First-principles data

Q: What does PBE give for Cu3Bi2PS6 (P-3m1)?
A: The unit-cell parameter a is 3.774 Å, the lattice constant c is 18.02 Å, the crystallographic density Dx is 6.217 g cm⁻³ and the average nearest-neighbour interatomic distance is 2.599 Å.

Q: What does PBEsol give for Pb2P2S7 (C2) (remark: doubtful)?
A: The CBM effective mass is 1.31 m₀.